Cd₄SSe₂Te in #115; PET-MAD-S 1.6 (machine-learned potential); lowest zone-center optical phonon frequency (negative if imaginary) 36.60 cm^-1; average κL at 300 K 4.510 W/m-K; basal-plane (⊥ c) lattice thermal conductivity at T = 300 K 4.745 W/m-K; c-axis κ_lat at 300 K 4.040 W/m-K; isotopically pure lattice thermal conductivity κ_pure at 300 K, averaged over x, y and z 4.580 W/m-K
ZrIrCu in #63; DFT (PBEsol); formation energy per atom -0.57 eV atom⁻¹
Pb₃S₂Se in #63; HSE06 hybrid DFT; calculated Eg 1.56 eV
Ti₂TaMo₃ in #35; PET-OMAD-S (machine-learned potential); lowest zone-center optical phonon frequency (negative if imaginary) 34.63 cm^-1
SrZn₂Pd₃ in #191; optB88-vdW; atomic volume 18.7 A^3/atom
InGa4P2As3 in R3m, at 3 GPa; HSE06 hybrid DFT; volume strain εV -3.671 %
V2SiSb3 in P-4m2; r2SCAN-L; formation energy per atom 0.04 eV atom⁻¹
Ti₆TaAlC₄ in #187; DFT (PBEsol); lowest zone-center optical phonon frequency (negative if imaginary) 29.55 cm^-1
Ta₂Nb₇ in #12; rev-vdW-DF2; DOS near EF (about ±0.4 eV) 1.397 states/eV per atom
IrPt₂ in #12; DFT (PBEsol); DOS near EF (about ±0.4 eV) 1.442 states/eV per atom
Sr₃Ag₂Cd₂P₄ in #164; r2SCAN meta-GGA; lowest zone-center optical phonon frequency (negative if imaginary) 47.11 cm^-1
AlGeP in R3m; r2SCAN meta-GGA; CBM effective mass 0.28 m₀
Sr₂PbSnO₆ in #14; r2SCAN meta-GGA; CBM effective mass 0.49 m₀
TlRbSe in #216; HSE06 hybrid DFT; calculated Eg 1.89 eV
Sr₂Ag₃In in #8, 1 GPa; r2SCAN meta-GGA; longest Ag–X distance (X = first-shell neighbor) 3.586 Å; volume strain εV -2.204 %
ScPdAuZn in #216; HSE03+SOC; DOS near EF (about ±0.2 eV) 0.403 states/eV per atom; mean magnitude of the group velocity on the Fermi surface 7.910 10⁵ m/s
ruthenium(III) oxide in #15; DFT (PBEsol); atomic volume 10.3 A^3/atom
Nb₂Ni₂GeSi in #99; DFT (PBEsol); C33 344.2 GPa; C44 99.61 GPa; Drude ħω_p (rms average over x, y and z) 3.809 eV; in-plane Drude plasma frequency 3.062 eV; Drude plasma frequency for light polarized along c 4.977 eV; ⟨ρλ⟩ (orientational average) 11.15 10⁻¹⁶ Ω m²
PtTiCuAl₃ in #25; PET-OMAD-S (machine-learned potential) (remark: without LO-TO splitting); top zone-centre optical mode 319 cm^-1
Mn₂Ni₃Ag in #123; WC; calculated Eg 0.00 eV
Zn₃IrSn₈ in #221; r2SCAN meta-GGA; DOS near EF (about ±0.4 eV) 0.488 states/eV per atom
Li2TlAsTe4 in I-42m; DFT (PBEsol); formation energy per atom -0.34 eV atom⁻¹
RbNaO in #166; DFT (PBEsol) (remark: doubtful: it relaxed to a cell whose proportions differ from the given one's by over 8%); bulk elastic modulus 7 GPa
Ga₂Al₂As₃Bi in #42; r2SCAN0; calculated Eg 1.90 eV
chalcopyrite zinc silicon nitride, ε_biax = +1% in the (001) plane; r2SCAN meta-GGA; strain energy per atom 1.766 meV/atom; average in-plane normal stress (+ tensile, − compressive) 2.792 GPa
LiTa₃O₈ in #15; HSE06 hybrid DFT; calculated Eg 4.98 eV
Ge3C in P63mc; PET-MAD-S 1.6 (machine-learned potential) (remark: without LO-TO splitting); top zone-centre optical mode 638 cm^-1
MgScCu₄ in #216, ε_[111] = -2%, uniaxial; OFR2; calculated Eg 0.00 eV
SiGeS₂Se₂ in #74; DFT-LDA; atomic volume 23.5 A^3/atom
InGeS₃ in #12, ε_biax = -2% in the (001) plane; HSE06+D3(BJ); calculated smallest direct gap 2.103 eV
CsCo₂P₂ in #139, ε_[001] = -1.6%, uniaxial; HSE06 hybrid DFT; lowest zone-center optical phonon frequency (negative if imaginary) 76.60 cm^-1
La₂O₂BrI in #99; HSE06+D3(BJ); atomic volume 22.4 A^3/atom